First-principles data

ordered InGa0.5Al0.5Se3(001) [C2/c], 5.3 Å thick; HSE; computed bandgap 2.40 eV
La2Al2Se, slab model of the (11-20) surface, ~9 Å thick, indexed on the ordered crystal's axes, outermost La replaced by Y; GGA-PBEsol; computed bandgap 0.00 eV
TaRu3(0001) [P63/mmc], 6.5 Å thick; r²SCAN; computed bandgap 0.00 eV
ordered Mg0.25Cd0.5Hg0.25Te(11-20) [P3m1], 9.2 Å thick; GGA-PBEsol; computed bandgap 1.52 eV
Rb2NaRhBr6 [P-3m1]; HSE12s; computed bandgap 3.35 eV
Ca6AuSb2, slab model of the (10-10) surface, ~14 Å thick, indexed on the ordered crystal's axes, outermost Ca replaced by Ba; HSE; computed bandgap 0.00 eV
La2AsSb [P4/mmm], (110) surface, 9.4 Å film; HISS+SOC (remark: doubtful: the gap is so narrow that the bands may be crossed or inverted); computed bandgap 0.06 eV
LaCuO3 [P21/c]; vdW-DF3-opt2; computed bandgap 1.10 eV
La8Ir3(0001) [R-3], 12.2 Å thick; r²SCAN; computed bandgap 0.00 eV
Ti4C2AsP(11-20) [P-6m2], 7.8 Å thick; r²SCAN; computed bandgap 0.00 eV
TiWN [I41md], (110) surface, 7.4 Å film; r²SCAN; computed bandgap 0.00 eV
NaCuZrTe3(100) [Pnma], 22.1 Å thick; r²SCAN+D3(BJ) (remark: doubtful: the gap is so narrow that the bands may be crossed or inverted); computed bandgap 0.08 eV